Simulation summary

Calculations on the reaction Si(SiH3)4(g) → Si(SiH3)3* + SiH3* (dissociative adsorption; the two halves go to facing atoms of two dimer rows) at whichever two nearby dimer atoms give the lowest path (bare Ge and bare Ge) on clean Ge(001)-2×1 (2.56 nm² cell) with r2SCAN+rVV10 yield a Si-Ge distance at the transition state (a bond that the reaction forms, shorter of two) of 2.74 Å, a Si-Ge distance at the transition state (a bond that the reaction forms, longer of two) of 3.09 Å, a Si-Si distance at the transition state (a bond that the reaction breaks) of 2.46 Å and a lower bound on the transition state's imaginary frequency of 58 cm-1.